Computed values

Calculations on a surface Co atom (bonded to 9 Co, and to Si and Br of the adsorbate; 0.2 Å above the adsorbate-free surface's top heavy atom) beside reacted SiBr4 (split into BrSi (on Co) and 3 × Br (on Co)) on clean Co(0001) (coverage 1.19 per nm²) with r2SCAN ΔSCF on r2SCAN+rVV10 geometries (remark: its lab check passed, but had no case like this; other products may be lower; about the mean of a spin-split line) yield a Co 2p3/2 binding energy shift relative to the substrate peak of -0.14 eV, an initial-state component of the Co 2p3/2 binding energy shift with respect to the substrate line of -0.13 eV and a ΔBE_final(Co 2p3/2) vs. substrate peak of -0.01 eV.